According to r²SCAN+rVV10, cubic perovskite rubidium lead trichloride has a rigidity modulus of 10 GPa and a tensile modulus of 26 GPa.
At the r2SCAN level, Mn2FeOs [P4/mmm] shows a maximum local magnetic moment of 3.52 Bohr magnetons, a magnetization of 0.67 T, a magnitude of the spin polarization at the Fermi level of 27 % and an energy advantage of parallel spin alignment over the best alternative arrangement of -177 meV per magnetic atom.
According to r2SCAN, InZr3N5 [#2] has a mass density of 6.20 g cm⁻³, a formation energy with respect to competing phases of 44 meV per atom and an E_coh per atom of 6.21 eV per atom.
At the r2SCAN level, Cu3ZrO4 [#2] shows a mass density of 6.52 g cm⁻³, a formation energy with respect to competing phases of 67 meV per atom, an E_coh per atom of 5.31 eV per atom and a DOS(EF) of 0.07 per eV per atom.